Compound & Symmetry & Theory & Result \\
\hline
RbF$_3$ & P2$_1$2$_1$2$_1$, no. 19 & an independent-particle absorption spectrum (r2SCAN, shifted to HSE06's gap) & Abbe number (ν$_d$) 11.8; zero-frequency birefringence at the independent-particle level 0.353; variation of the optical absorption onset with polarisation 0.03 eV; independent-particle refractive index in the long-wavelength limit 1.72; high-frequency dielectric constant ε$_∞$ in the independent-particle approximation 2.95; calculated optical absorption edge minus bandgap 0.03 eV \\
aluminium sulfide & R-3c, no. 167 & HSE06 & magnetic moment 0.0 μB per atom \\